Within RPBE, the neutral Te vacancy (V_Te) (site 2 of 2) in a sheet of MoTe2 (36-site supercell, μ_Te at the Te-rich limit) (remark: doubtful: it includes the strain energy of another functional's geometry) is found to have a formation enthalpy of 1.51 eV. Within PBEsol+D3(BJ), a (110)-oriented slab of NaI (t ≈ 11 Å, outermost Na atoms replaced with Rb) is found to have a calculated band gap Eg of 3.70 eV. The (010) surface plane of HfTiCSi (Pmc2_1) (film 14.4 angstroms in thickness) was studied in GGA-PBE, where its average nearest-neighbour interatomic distance equals 2.252 Å, its z_max − z_min of the slab's atomic positions equals 13.26 Å and its smallest interatomic separation equals 2.080 Å. Within GGA-PBEsol, fcc Rh is found to have an electronic DOS in a window of about ±0.4 eV centered on the Fermi energy of 1.370 states/eV per atom. Within r2SCAN+D3(BJ), a sheet of Sn5ZnO6 (Pm) (1 layer) is found to have a calculated minimum direct energy gap of 2.969 eV. The (11-20) surface plane of ZnSnN2 (R3m) (film 3.4 angstroms in thickness) was studied in GGA-PBE, where its E_surf equals 0.95 J m-2. Within GGA-PBEsol, tetragonal SrHfO3 (I4/mcm) (remark: doubtful) is found to have a hole effective mass (harmonic mean over directions) of 2.318 mₑ. The (0001) surface plane of phenacite-type Ge3N4 (film 6.2 angstroms in thickness) was studied in HSE06@PBE, where its calculated minimum direct energy gap equals 2.184 eV. Within GGA-PBEsol, GaAlSe3 (Cm) (remark: without LO-TO splitting) is found to have a highest phonon wavenumber at q = 0 (without LO–TO splitting) of 394 1/cm. Ta4C3P (Pm-3m) was studied in DFT-LDA (remark: doubtful: the cell and its end members may not have kept one structure), where its ΔH_mix relative to TaC (Fm-3m) and TaP (Fm-3m) equals 295.4 meV per atom. The (110) surface plane of zinc blende GaAs (film 10.2 angstroms in thickness) was studied in bond-order (force field), where its E_surf equals 1.09 J m-2. When it is measured, the surface energy is 0.86 J/m² (zinc-blende, (110) face). The (11-20) surface of HfTiN2 (P-6m2) (4.6 Å film) was studied in PET-OMAD-S (machine-learned potential), where its E_surf equals 2.64 J m-2. Within PBE+D3(BJ), an isolated sheet of BiSbSTe2 (R3m) (3L) is found to have a cleaving energy of 0.57 J m-2. Within GGA-PBE, MoRu (Pm-3m) is found to have a volume of 15.0 Å³/atom. Within HSE06@PBE, tetragonal BiOCl (P4/nmm) is found to have a calculated band gap Eg of 3.63 eV. Experimentally, BiOCl (P4/nmm) has a band gap of 3.46 eV (298 K, indirect, optical absorption). The (001) surface plane of KO4Br (I4_1/a) (film 6.5 angstroms in thickness) was studied in RPBE, where its electron affinity (EA) equals 3.75 eV. V (Im-3m) was studied in GGA-PBEsol, where its electronic DOS in a window of about ±0.2 eV centered on the Fermi energy equals 1.788 states/eV per atom and its average electron speed at the Fermi level equals 3.923 10⁵ m/s. Within rev-vdW-DF2, the (10-10) surface plane of Ta2NbC3 (P-3m1) (film 8.2 angstroms in thickness) is found to have an electronic DOS in a window of about ±0.2 eV centered on the Fermi energy of 0.383 states/eV per atom. The (001) surface plane of Fe2CoPt (Cmcm) (film 8.1 angstroms in thickness) was studied in r²SCAN, where its electronic DOS in a window of about ±0.2 eV centered on the Fermi energy equals 0.622 states/eV per atom, its spin polarization P close to the Fermi level equals -60.80 % and its maximum local spin moment equals 3.232 Bohr magnetons. Within vdW-DF, the (010) surface plane of WMo (Cmmm) (film 4.4 angstroms in thickness) (remark: doubtful: it includes the strain energy of another functional's geometry) is found to have an E_surf of 2.84 J m-2. A neutral In vacancy (next to 8 In and 2 Ni) in KNi2In9 (P6/mmm) (24-atom cell, from the pure elements) was studied in DFT-LDA, where its formation enthalpy equals 0.65 eV. Co3Tc (Pm-3m) was studied in MACE-MPA-0 (machine-learned potential), where its formation energy per atom equals 0.12 eV/atom. Within GGA-PBEsol, In8AlGaAs10 (Pm) is found to have a volumetric mass density of 5.389 g/cm³, an average nearest-neighbour interatomic distance of 2.581 Å, an a-axis length of 7.340 Å, a b lattice parameter of 4.267 Å, a lattice parameter c of 17.53 Å and a conventional unit-cell parameter β of 97.86 °. KInP2S7 (C2) was studied in DFT-LDA, where its calculated maximum bandgap in the neighbourhood of the Fermi energy equals 1.782 eV and its calculated energy separation between the highest filled and lowest empty states equals 1.782 eV.